Computed values

tetragonal Mo$_2$B(101) by r2SCAN → work function 4.02 eV
SnInPd$_2$(110) (Fm-3m) by r2SCAN → work function 4.50 eV
MoSc$_2$B$_5$(101) (Cmcm) by r2SCAN → work function 3.86 eV
Nb$_2$Ta$_4$C$_5$(10-1) (C2/m) by r2SCAN → work function 3.65 eV
Re$_5$WTi$_2$(01-18) (R-3m) by r2SCAN → work function 4.88 eV
OsGe$_2$(10-1) (C2/m) by r2SCAN → work function 4.68 eV
Rh$_3$Fe$_8$Mn(102) (Pmmm) by r2SCAN → work function 4.08 eV
Ni$_3$Ge(001) (Pmmn), treated as non-magnetic by r2SCAN → work function 4.94 eV
HoScZn (Pnma), (101) surface by PBEsol → work function 3.24 eV
GaMgLi(110) (P4/nmm) by r2SCAN → work function 2.94 eV
ZrHfO(111) (Cmmm) by r2SCAN → work function 3.22 eV
TaHfBa$_2$O$_6$(100) (Fm-3m) by r2SCAN+rVV10 → work function 2.07 eV
Rh$_2$NiY$_3$(113) (Cmcm), treated as non-magnetic by r2SCAN → work function 3.51 eV
Cu$_4$KSb$_2$(0001) (R-3m) by r2SCAN+rVV10 → work function 1.59 eV
W$_3$Ta$_2$Si$_{10}$(151) (C2/m) by r2SCAN → work function 4.44 eV
V$_3$Ti$_2$C$_5$(101) (C2/m) by r2SCAN → work function 4.03 eV
NiAs-type PtSb (P63/mmc), (10-10) surface by r2SCAN → work function 4.61 eV
Pt5Zn4Ga (Pmmm), (100) surface by r2SCAN → work function 4.55 eV
GaZnLi(0001) (P6$_3$/mmc) by r2SCAN → work function 3.23 eV
AlSi$_2$(112) (I4$_1$/amd) by r2SCAN → work function 4.72 eV
Zr$_3$GeO(010) (Cmcm) by r2SCAN → work function 3.51 eV
Y5Ge6 (Cmmm), (131) surface by r2SCAN → work function 3.80 eV
CrB-type CoY(010) by r2SCAN → work function 3.08 eV
AuO(101) (P4$_2$/mmc) by r2SCAN → work function 5.84 eV
Mn2AlB2 MAB phase (Cmmm), (101) surface by PBEsol → work function 4.96 eV
Bi$_2$Au$_2$Ba(112) (I4/mmm) by r2SCAN+rVV10 → work function 3.64 eV
Bi2Sb (Pmma), (021) surface by r2SCAN+rVV10 → work function 4.22 eV
Zn$_2$Mo(10-11) (P6$_3$/mmc) by PBEsol → work function 4.44 eV
GaScBiO$_4$(0001) (R-3m) by r2SCAN → work function 1.88 eV
SnPd$_6$Mg$_3$(115) (P4/mmm) by PBEsol → work function 4.45 eV
VHf$_3$B$_8$(10-14) (P6/mmm) by LDA → work function 4.64 eV
RuPt (P4/nmm), (001) surface by r2SCAN → work function 5.36 eV